Computed values

With HSEsol, we obtain for Lu5Si3 (P63/mcm) a formation enthalpy of -0.79 eV per atom.
Calculations on Heusler Cu₂MnIn with HSEsol yield a formation enthalpy of -0.13 eV per atom.
With HSEsol, we obtain for orthorhombic BeSiN₂ a formation enthalpy of -1.43 eV per atom.
With BEEF-vdW, we obtain for rhombohedral B₆O (R3̄m) a formation enthalpy of -0.69 eV per atom.
With r2SCAN0, we obtain for fcc PdH a formation enthalpy of -0.14 eV per atom.
With revPBE, we obtain for antifluorite Be₂C a formation enthalpy of -0.21 eV per atom. As measured, it has a formation enthalpy of -117.2 kJ/mol (298 K).
With rVV10, we obtain for GaBr3 (P21/c) a formation enthalpy of -0.75 eV per atom. In experiments on GaBr3 (phase not stated), the formation enthalpy is -92.4 kcal/mol (298 K).
Calculations on antifluorite Li₂Se with r2SCANh yield a formation enthalpy of -1.46 eV per atom. In the lab, Li2Se (Fm-3m) shows a formation enthalpy of -419.2 kJ/mol (298.15 K).
With r²SCAN, we obtain for half-Heusler HfNiSn a formation enthalpy of -0.69 eV per atom.
Calculations on CsBi4Te6 (C2/m) with vdW-DF2 yield a formation enthalpy of -0.38 eV per atom.
With HSEsol, we obtain for Ti₂InC MAX phase a formation enthalpy of -0.84 eV per atom.
With optB88-vdW, we obtain for SrMgSnSe4 (Fdd2) a formation enthalpy of -1.16 eV per atom.